[PBEsol] Ge2SeTe (Cm): transverse elastic wave velocity in the polycrystal = 2.318 km/s, Debye temperature Θ_D from the average sound velocity = 264.4 K
[PBEsol] Ba2PdAg3Ga4 (P-4m2): elastic constant C33 = 81.33 GPa, elastic constant C44 = 18.25 GPa, polycrystalline Poisson's ratio ν (Hill average) = 0.372, polycrystalline longitudinal elastic wave velocity v_l = 3.399 km/s, transverse elastic wave velocity in the polycrystal = 1.533 km/s, Debye temperature Θ_D from the average sound velocity = 183.5 K
[PBEsol] Ag2AlTlS4 (I-4): E_form = -0.45 eV atom⁻¹
[PBE+U] Gd10CoSnSb4 (I422): calculated gap between occupied and unoccupied bands at the sampled k-points (may overestimate the band gap, reported as 0 below 0.1 eV) = 0.00 eV
[HSE06] 2H-YCuO2: E_form = -2.59 eV atom⁻¹
[PBEsol] Zr2Sn (P63/mmc) (remark: without LO-TO splitting): highest phonon wavenumber at q = 0 (without LO–TO splitting) = 223 1/cm
[PBEsol] SnGe3S4 (R-3m), lattice parameters set to SnGe3Se4 values: mean nearest-neighbor separation = 2.812 Å, average nearest-neighbor distance at the 6-coordinate S site = 2.831 Å
[MACE-MPA-0 (machine-learned potential)] Nb2Co2SiGe (P-4m2), +2.4% strain along [001], no Poisson relaxation: total energy per atom referenced to zero strain = 7.947 meV/atom, σ (uniaxial, tension positive) = 6.688 GPa